an O vacancy with 2 N in place of 2 O beside it near the interface of orthorhombic Hf0.5Zr0.5O2(100) on amorphous Al2O3 (d_int = 0.0 Å (in a-Al2O3, from interface #1)) was studied in HISS (remark: one site in one model; involves a charge at which two N have bonded as N2 or its anion; the defect moves or rebonds away from this site; a nearby site is lower; a lower state of another sort isn't counted; includes a wider rearrangement of the stack; its depth differs with its charge; the same calculation in HSE06 missed its lab check), where its transition level above valence band of orthorhombic Hf0.5Zr0.5O2 (+6/+4) equals 2.84 eV.
oxygen interstitial near the interface between orthorhombic Hf0.5Zr0.5O2(100) and amorphous SiO2 (0.8 Å deep in a-SiO2 from interface 2, 1 O + 1 Si bonded in charge state +2, 1 Hf + 2 Si bonded in charge state -2) was studied in TASK (remark: one site in one model; includes a wider rearrangement of the stack; its rebonding leaves an atom further out short of a bond; the same calculation in HSE06 missed its lab check), where its transition level above valence band of orthorhombic Hf0.5Zr0.5O2 (+2/+1) equals 0.37 eV.